Simulation summary

1. Si dangling bond with two Si and one O back bonds near the Si(001)/SiO<sub>2</sub> interface, 1.2 Å into the Si from interface 1, total charge 0, reaction: Si-H + HCl → Si-Cl + H2: RPBE + transition-state theory with a kT/h prefactor (remark: one path at one site in one model; the reactants have a lower arrangement; not checked against measurements) log10 of the zero-point-corrected forward rate per second (at 125 °C) 4.9, log10 of the zero-point-corrected forward rate per second (at 400 °C) 8.4